DFT results

crystal & system & theory & remark & transition-state interatomic distance of the H–O bond made in the reaction [Å] & transition-state interatomic distance of the Ni–O bond made in the reaction [Å] & R(O-H) in the transition-state geometry, bond broken [Å] & R(Ni-O) in the transition-state geometry, bond broken [Å] & R(Ni-N) in the transition-state geometry, bond broken [Å] & lower bound on ν$_{imag}$ at the transition state [cm⁻¹] \\
\hline
hydroxylated α-cristobalite SiO$_2$(101) with 4.9 single silanols per nm² & reaction O-Ni(dmap)* + H2O → O-Ni(OH)* + Hdmap (co-reactant's ligand exchange; following O-H* + Ni(dmap)2 → O-Ni(dmap)* + Hdmap; the grafted Ni is bonded to one O of the surface; dmap = 1-dimethylamino-2-propoxo), 1.63 nm² cell & r²SCAN+rVV10 & the reference surface isn't in its lowest form; the reference surface relaxed to a lower form & 1.17 & 2.02 & 1.25 & 2.06 & 2.11 & 543 \\